Calculated properties

When the (11-20) Ca₂SnTe₃ surface [P-3m1, No. 164] (11.1 Å thick layer) is calculated with GGA-PBEsol, the ionization potential is 4.1 eV.

When the (11-20) RbKZn₂P₂ surface [P-3m1, No. 164] (6.1 Å thick layer) is calculated with GGA-PBEsol, the ionization potential is 3.9 eV.

We ran r²SCAN on the (010) Na₄TlI₅ surface [Immm, No. 71] (13.2 Å thick layer) and found that its ionization potential is 5.8 eV.

When the (100) surface of Cd5S4Se [I-4] (18.6 Å film) is calculated with r²SCAN, the ionization potential is 6.0 eV.

We ran LAK on a neutral vacancy on the Se sublattice (next to 1 Sn and 2 Ti) in a sheet of ZrTi₂SnSe₈ (supercell of 24 atoms) (remark: doubtful) and found that its ionization potential is 5.8 eV.

We ran r2SCAN+SOC on the (100) SrO₃ surface [Aea2, No. 41] (11.7 Å thick layer) and found that its ionization potential is 4.3 eV.

We ran r2SCAN+D4 on the (010) Ag₃BrI₂ surface [Imm2, No. 44] (13.5 Å thick layer) and found that its ionization potential is 6.2 eV.

When the (0001) Sr₃CoC₃N₃ surface [P6₃/m, No. 176] (8.0 Å thick layer) is calculated with HSE, the ionization potential is 2.2 eV.

We ran r2SCAN+D3(BJ) on a sheet of Hf4TiSSe9 [Cm] (2 layers) and found that its ionization potential is 5.8 eV.

When an atomically thin sheet of ReSTe [P-1, No. 2] (1 ML) is calculated with rVV10, the ionization potential is 5.2 eV.

When the (11-20) Hg₂ZnTe₃ surface [P3m1, No. 156] (9.0 Å thick layer) is calculated with r2SCAN+D3(BJ)-ATM, the ionization potential is 5.2 eV.

We ran r²SCAN on the (010) RbSr₂TaO₅ surface [Immm, No. 71] (12.5 Å thick layer) and found that its ionization potential is 5.0 eV.

When the (100) surface of GaAl2N3 [I-4m2] (4.7 Å film) is calculated with r2SCAN+D3(BJ), the ionization potential is 5.4 eV.

We ran r²SCAN on the (010) InSb₃Se₆ surface [P2₁/m, No. 11] (4.1 Å thick layer) and found that its ionization potential is 5.2 eV.

When the (11-20) wurtsalt ZnZrN₂ surface [P3m1, No. 156] (8.2 Å thick layer) is calculated with GGA-PBEsol, the ionization potential is 4.4 eV.

We ran MGGAC on a sheet of CaMgP2Se6 [R3] (4 layers) and found that its ionization potential is 6.9 eV.

We ran GGA-PBEsol on the (110) Ba₄P₂O surface [Cmce, No. 64] (13.0 Å thick layer) and found that its ionization potential is 2.4 eV.

We ran r²SCAN on the (100) Cs₂MgI₄ surface [I4/mmm, No. 139] (11.6 Å thick layer) and found that its ionization potential is 5.3 eV.

When an atomically thin sheet of AuPS₂ [Pm, No. 6] (number of layers: 3) is calculated with HSEsol (remark: doubtful), the ionization potential is 5.0 eV.

We ran r2SCAN+D3(BJ) on a sheet of Hf3TiS4Se4 [Cm] (2 layers) and found that its ionization potential is 6.0 eV.

When the (010) surface of barium cobaltate (BaCoO₃) [Cmcm, No. 63] (9.6 Å thick layer) is calculated with HISS, the ionization potential is 5.2 eV.

When the (010) surface of Ga2Ti2O7 [P21/c] (9.8 Å film) is calculated with HSE, the ionization potential is 8.3 eV.

We ran HSE on the (010) CsBeBr₃ surface [Cmc2₁, No. 36] (7.1 Å thick layer) and found that its ionization potential is 7.0 eV.

When the (010) MgZn₃S₄ surface [Cm, No. 8] (9.6 Å thick layer) is calculated with r²SCAN, the ionization potential is 6.4 eV.